First-principles data

With PBEsol, we obtain for the band of the Si-O stretch of O bonded to Mo and Si (mixed with the Mo-O stretch of O bonded to Mo and Si; one mode per cell) at the reacting site after the step O-MoOCl3* + H2S → O-MoOCl2(SH)* + HCl (earlier: MoOCl4 binds at O-H and loses Cl as HCl) on OH-terminated α-cristobalite SiO<sub>2</sub>(101) with 4.9 single Si-OH groups per nm² (simulation cell of 1.6 nm²) (remark: such values missed their lab check in r2SCAN+rVV10; the product may have lower forms) a harmonic frequency of 957 cm⁻¹. With PBEsol, we obtain for the band of the umbrella of CH3 bonded to N (mixed with the antisymmetric deformation of CH3 bonded to Si; 2 modes per cell) at the reacting site after the step SiMe3* → SiMe2* + Me* (earlier: SiMe3(NMe2) dissociates at its bond to NMe2) on clean Ir(111) (simulation cell of 1.0 nm²) (remark: such values missed their lab check in r2SCAN+rVV10; the product may have lower forms) an intensity-weighted centroid of the harmonic frequencies of 1376 cm⁻¹. Calculations on the complex formed by the Si vacancy and a C-on-Si substitution in zincblende SiGe (an ordered alloy, charge -1, Cs symmetry, local vibrational mode: the 3rd highest of 3) with RPBE at r²SCAN's lattice (remark: the ground state's spin is unsure; the cell may be too small) yield a harmonic mode frequency ω (64-site supercell, Brillouin zone sampled at one point) of 498 cm⁻¹. Calculations on the complex formed by an Al-on-Zn substitution and an Ag-on-Zn substitution in ZnO (charge +1, C1 symmetry, local vibrational mode: the 3rd highest of 8) with HSE06 at r²SCAN's lattice (remark: its lab check passed, but had no case like this) yield a harmonic vibrational frequency of 685 cm⁻¹. With PBEsol at r²SCAN's lattice, we obtain for Al on La's site next to a vacancy of O in hexagonal La2O3 (space group P-3m1) (charge +1, at a 6-fold site of O, C1 but nearly Cs symmetry, local vibrational mode: the 2nd highest of 4, mainly a stretch of O-Al) (remark: its lab check passed, but had no case like this) a harmonic vibrational frequency of 638 cm⁻¹. With RPBE at r²SCAN's lattice, we obtain for B on Ga's site next to O on As's site in zinc-blende GaAs (space group F-43m) (charge +1, Cs symmetry, local vibrational mode: the highest of 4, mainly a stretch of O-B) (remark: the structure may be metastable in r2SCAN) a harmonic mode frequency ω (64-site supercell, Brillouin zone sampled at one point) of 1193 cm⁻¹. With rev-vdW-DF2, we obtain for the band of the Si-H stretch of SiH bonded to Ge and two Si (one mode per cell) at the reacting site after the step B2H6(g) → BH3* + BH3(g) (at two bonded surface atoms (bare Ge and bare Ge)) on Si(110) covered with hydrogen except at the reacting site (simulation cell of 1.3 nm²) (remark: the product may have lower forms) a harmonic frequency of 2069 cm⁻¹. With rev-vdW-DF2, we obtain for the band of the bend of CH bonded to two C and Co (the 5th highest in wavenumber of 6 such; 2 modes per cell) at the reacting site after the step CoCp(CO)2 → Co(C5H5)(CO)* + CO* on clean Ru(0001) (simulation cell of 1.0 nm²) (remark: such values missed their lab check in r2SCAN+rVV10; the product may have lower forms) an intensity-weighted centroid of the harmonic frequencies of 892 cm⁻¹.